First-principles data

| Crystal | Case | Method | Electronic energy of the S = 3/2 state relative to the S = 1/2 state [eV] |
|---|---|---|---|
| gaseous Ni(OH)(dmap)⁺ | doublet, cation of: (1-dimethylamino-2-propoxo)(hydroxo)nickel | PBE0-D3(BJ)//ωB97X-D3(BJ) | 0.32 |